gas-phase dissociation RuH(hfac)(CO)2 → Ru(hfac)(CO)2 + H, hfac: hexafluoroacetylacetonato; B2GP-PLYP-D3(BJ)//ωB97X-D3(BJ) (remark: not checked against measurements); D_0 2.86 eV
gas-phase dissociation HfCpBr2 → HfCpBr + Br; CCSD(T)//ωB97X-D3(BJ) (remark: not checked against measurements; a ground state's spin is unsure); D_0 4.56 eV
gas-phase dissociation GeMe3(iPr) → GeMe3 + iPr; CCSD(T)//ωB97X-D3(BJ) (remark: not checked against measurements); D_0 3.25 eV
the gas-phase dissociation Zn(Me-amd) → Zn + Me-amd, Me-amd: N,N'-dimethylacetamidinato; CCSD(T)//ωB97X-D3(BJ) (remark: not checked against measurements); D_0 1.40 eV
gas-phase dissociation Sc(NH2)(NEtMe)2 → Sc(NEtMe)2 + NH2; PBE0-D3(BJ)//ωB97X-D3(BJ) (remark: not checked against measurements); D_0 4.17 eV
the gas-phase dissociation LaCl2(NHtBu) → LaCl2 + NHtBu; ωB97M-V//ωB97X-D3(BJ) (remark: not checked against measurements); D_0 4.09 eV
gas-phase dissociation Co(CO)2(NO)(py) → Co(CO)2(NO) + pyridine, py: pyridine; B2GP-PLYP-D3(BJ)//ωB97X-D3(BJ) (remark: not checked against measurements); D_0 1.23 eV
gas-phase dissociation Si(OMe)3(dmae) → Si(OMe)2(dmae) + OCH3, dmae: 2-dimethylaminoethoxo; r²SCAN-D4//ωB97X-D3(BJ) (remark: not checked against measurements); D_0 4.75 eV